Pm-3m SrMg(110) on F-43m InAs(110) by r2SCAN+rVV10 (remark: this method failed a lab check: work of separation) → interfacial work of separation 1.69 J/m2
CaCl2(010) deposited on Y2O3(110) by r2SCAN+rVV10 → interfacial work of separation 0.92 J/m2, shortest interatomic distance across the interface 2.20 Å, dipole-induced potential shift at the interface 2.41 eV